According to r²SCAN+rVV10, NaLaAu2Sb2 [P-6m2, hexagonal] has a mass density of 8.27 g/cm³, a cohesion energy of 3.83 eV/atom and a DOS at the Fermi level of 0.296 per eV per atom. At the r²SCAN level, Ti6AgCd [Pm-3] shows a maximum atomic magnetic moment μ_max of 0.44 Bohr magnetons, a spontaneous magnetization of 0.00 T, an abs((N_↑ − N_↓)/(N_↑ + N_↓)) at EF of 0.0 % and a magnetic energy difference ΔE = E_other − EFM (lowest-energy other order) of -5 meV per magnetic atom. According to r²SCAN, Tc7Ge [P-6m2, hexagonal] has a mass density of 11.11 g/cm³, a cohesion energy of 5.97 eV/atom and a DOS at the Fermi level of 0.744 per eV per atom. According to r²SCAN+rVV10, LiGeON [Pca2_1, orthorhombic] has a total magnetic moment per atom of 0.0 Bohr magnetons per atom. At the r²SCAN+rVV10 level, BaHfCl6 [R-3, rhombohedral] shows a mean atomic volume of 29 Å³/atom. At the r²SCAN+rVV10 level, TlAcTe2 [R3m, rhombohedral] shows a mean atomic volume of 40 Å³/atom. According to HSE, Cs3CoCl6 [Fm-3m, cubic] has a calculated bandgap energy of 3.7 eV. At the r²SCAN+rVV10 level, HgScAsI2 [P3m1] shows a total magnetic moment per atom of 0.0 Bohr magnetons per atom. At the r²SCAN level, Li7Si2 [P-3m1, trigonal] shows a total magnetic moment per atom of 0.0 Bohr magnetons per atom. At the r²SCAN+rVV10 with independent particles and HSE06's gap, where absorption reaches 1 per μm level, LiAgSn2Te3 [R3m, rhombohedral] (gap: HSE06, wavelength: 589, thickness: 500) shows a threshold energy hν for an absorption coefficient of 1 per micron of 1.05 eV. Measurements on TlBiS2 (R-3m) find a band gap of 0.4 eV. According to G0W0 with spin-orbit coupling, thallium bismuth sulfide [R-3m, rhombohedral] has a calculated bandgap energy of 0.5 eV. At the r²SCAN+rVV10, for the best-conducting or the mean polarisation level, CaNiSi [Pnma, orthorhombic] shows an energy of the first plasmon for the polarisation of highest conductivity or averaged over polarisations of 15.21 eV.